Computed values

formula, case, functional, remark, switching barrier [meV per 8-atom cell]
an NbOI2-type monolayer of NbOI2, uniform polarization reversal at fixed lattice, GGA-PBEsol, not checked against measurements, 0.33
monolayer of NbOBr2 isostructural with NbOI2, "biaxial strain ε = +2%, uniform polarization switching, fixed cell", r2SCAN meta-GGA, not checked against measurements, 93.27